Calculated properties

OFR2 gives BaCuO2 in P4/mmm an enthalpy of formation of -1.74 eV per atom.